DFT results

Q: What does r2SCAN give for AgCa (space group Cmcm, orthorhombic) (structure optimized with r2SCAN, axes chosen so that b > c > a)?
A: The ballistic-limit conductance per cross-sectional area, current crossing the (001) plane is 0.639 ×10¹⁵ S/m², the ballistic-limit conductance per cross-sectional area, current crossing the (100) plane is 0.429 ×10¹⁵ S/m², the ballistic-limit conductance per cross-sectional area, current crossing the (010) plane is 0.491 ×10¹⁵ S/m², the ballistic-limit conductance per cross-sectional area, current crossing the (110) plane is 0.451 ×10¹⁵ S/m², the ballistic-limit conductance per cross-sectional area, current crossing the (101) plane is 0.584 ×10¹⁵ S/m² and the ballistic-limit conductance per cross-sectional area, current crossing the (011) plane is 0.631 ×10¹⁵ S/m².

Q: What does PBEsol on HSE06 geometries give for an O dangling bond (backed by one Si) (charge -1; 3.1 Å into the amorphous SiO2 from the interface; nearest its centre are O at 0.0 Å, Si at 1.6 Å and Si at 1.8 Å) in a stack of structural model 4 of SiO2 on (001)-oriented Si (remark: atoms' shifts narrowly missed their lab check; one small model of the interface)?
A: The defect-induced O 1s BE shift in the initial-state approximation (one atom, 0.0 Å from the defect center) is -1.75 eV, the defect-induced Si 2p BE shift in the initial-state approximation (one atom, 1.6 Å from the defect center) is -0.74 eV, the defect-induced Si 2p BE shift in the initial-state approximation (one atom, 1.8 Å from the defect center) is -0.85 eV, the defect-induced O 1s BE shift in the initial-state approximation (one atom, 2.4 Å from the defect center) is -1.56 eV, the defect-induced O 1s BE shift in the initial-state approximation (one atom, 2.5 Å from the defect center) is -1.44 eV and the change in O 1s binding energy on introducing the defect (initial-state model, single atom, lower in value of 2 kinds of site 2.6 Å from the defect centre) is -1.34 eV.

Q: What does r2SCAN molecular dynamics give for the recoil ejection of Mo from the surface of Mo(110), with half a layer of O in threefold hollows (2×1) (kick along the outward normal to the Mo atom, which has 10 Mo-Mo and 1 Mo-O bonds to the surface and lies 1.20 Å below the highest atom, 1.12 nm² cell at 0 K) (remark: this method missed its lab check on differences between elements' cohesive energies; it probably has to squeeze past another atom)?
A: The threshold recoil energy Eth is 9.00 eV and the recoil threshold in units of the frozen-atom removal energy is 1.17.

Q: What does BEEF-vdW + harmonic transition-state theory on rescaled rev-vdW-DF2 geometries and vibrations give for inward diffusion of S at the Al-terminated θ-CuAl2(001) surface (1.4 S atoms/nm², from its most stable site on the surface to that 2.15 to 5 Å deep) (remark: not checked against measurements; rough, as the saddle is mainly a motion of other atoms)?
A: The log₁₀(k/s⁻¹) at 200 °C is -26.3, the log₁₀(k/s⁻¹) at 300 °C is -19.5 and the log₁₀(k/s⁻¹) at 400 °C is -14.7.

Task: estimate the r2SCAN result for a Rh_{Zr} center in baddeleyite (zirconia) (net spin moment: 2 μB for charge +1, 1 μB for charge 0) (remark: such energies were too low in their lab check).
Answer: photon energy of vertical emission on electron capture at charge +1, if radiative 2.81 eV and E_abs for electron photoemission to the conduction band from q = 0 (vertical) 4.12 eV

Q: What does transition-state theory on r2SCAN+rVV10 give for the reaction aniline → aniline* (which only swaps a proton with the surface) on amorphous TiO2 with 4.1 OH per nm² (1.46 nm² cell, gas at 10 Pa) (remark: this method missed its lab check on sticking probabilities; one patch of a glass that a learned potential made; other bonds change too; the product can fall back, so it assumes a further step that takes 1 s; the saddle may be that of another motion; the step only swaps a proton, and leaves the molecule whole; with estimated vibrations)?
A: The log10 of the net rate per site in s⁻¹ at 150 °C, ignoring competing reactions is -1.1, the log10 of the net rate per site in s⁻¹ at 250 °C, ignoring competing reactions is -2.6, the log10 of the net rate per site in s⁻¹ at 350 °C, ignoring competing reactions is -4.4 and the log10 of the net rate per site in s⁻¹ at 450 °C, ignoring competing reactions is -5.7.

Task: estimate the r2SCAN+rVV10 result for the reaction O-H* + SiCl4 → O-SiCl3* + HCl on NH2/OH/NH-terminated amorphous Si2N2O (1.7, 3.4 and 3.4 groups/nm², respectively) (1.18 nm² of surface per supercell) (remark: its edge-sharing tetrahedra may be unusually reactive; one patch of a glass that a learned potential made; the slab has a lower form).
Answer: length of the new Si-O bond in the product 1.60 Å

Task: estimate the r2SCAN result for a Pd_{Zn} center in wurtzite zinc oxide (net spin moment: 2 μB for charge 0, 1 μB for charge -1) (remark: one charge would lose its carrier to a band; such barriers missed their lab check, and real ones can be far lower).
Answer: classical electron-capture energy barrier from the crossing of the configuration-coordinate curves, initial charge 0 0.43 eV

Q: What does r2SCAN give for Mo_i in amorphous Zr2Al2O7 (EF at midgap) (remark: not checked against measurements; a learned potential made the glass)?
A: The energetically favored charge state is 3 e.

Task: estimate the LAK on r2SCAN geometries result for an O atom (bonded to 4 In; 3.28 Å from the defect) at an O vacancy holding one H (charge -1; as H on metal; the missing O was bonded to 3 In; nearest metals In at 1.4 Å, In at 1.9 Å, In at 2.3 Å, In at 3.1 Å and In at 3.8 Å) in a-In2O3 (remark: such values missed their lab check; a learned potential made the glass; metals trap two of the electrons, and in HSE06 such forms are almost never as stable as charge +1).
Answer: C_Q(¹⁷O) 3.59 MHz

Task: estimate the scalar-relativistic ωB97M-V result for an isolated neutral Sr–Tl atom pair (lowest electronic state found, relative to the separated-atom limit) (remark: not checked against measurements; lacks spin-orbit coupling, which matters here).
Answer: pair interaction energy at an interatomic distance of 1.8 Å 14.54 eV, pair interaction energy at an interatomic distance of 2 Å 7.532 eV, pair interaction energy at an interatomic distance of 2.2 Å 3.854 eV, pair interaction energy at an interatomic distance of 2.4 Å 1.924 eV, pair interaction energy at an interatomic distance of 2.6 Å 0.964 eV and pair interaction energy at an interatomic distance of 2.8 Å 0.315 eV

Task: estimate the HSE06 result for Ni on Si's site in diamond cubic Si (space group Fd-3m) (remark: unreliable, as a larger cell changes the relaxation energy greatly; this method missed its lab check on levels).
Answer: ⟨ħω⟩ (h⁺ capture, initial q = -1) 37 meV

Q: What does LAK on r2SCAN geometries give for an O atom (bonded to 4 Zn; 3.80 Å from the defect) at interstitial H (charge +1; as a hydroxyl; nearest metals Zn at 2.4 Å, Zn at 2.5 Å, Zn at 2.5 Å, Zn at 2.6 Å and Zn at 2.6 Å) in amorphous GaZnO_x (Ga/Zn = 1/5) (remark: such values missed their lab check; a learned potential made the glass)?
A: The C_Q(¹⁷O) is 1.29 MHz.

Q: What does r2SCAN+rVV10 give for the etch step *W + *OH + HF(g) → *W-F + H2O(g) (HF turning OH into H2O; once the site has reacted with 1 HF) on W(110), with half a layer of O in threefold hollows (2×1) (1.13 nm² cell)?
A: The length of the newly formed W-F bond in the product is 1.90 Å.

Task: estimate the transition-state theory on r2SCAN+rVV10 result for Mo(C6H6)2 adsorbed on bare C54-TiSi2(001) (1.57 nm² cell) (remark: not checked against measurements; a lower, reacted state exists; a structure isn't fully relaxed; the slab has a lower form).
Answer: activation energy for molecular desorption from the Arrhenius equation at 250 °C 0.83 eV, log10 of the attempt frequency for molecular desorption in s⁻¹ at 250 °C 16.1, log10 of the rate constant for non-dissociative desorption in s⁻¹ at 150 °C 6.1, log10 of the rate constant for non-dissociative desorption in s⁻¹ at 250 °C 8.1, log10 of the rate constant for non-dissociative desorption in s⁻¹ at 350 °C 9.3 and log10 of the rate constant for non-dissociative desorption in s⁻¹ at 450 °C 10.2

Task: estimate the r2SCAN + transition-state theory result for oxygen vacancy in low-density amorphous InGaZnO4 (4.75 g/cm³) (168-atom model no. 7) (remark: a learned potential made the glass; not checked against measurements).
Answer: Arrhenius activation energy of the defect diffusivity (q = +2, 100–400 °C) 1.44 eV and log10 of the diffusion pre-exponential factor D0 in cm²/s, charge state +2, 100 to 400 °C -2.8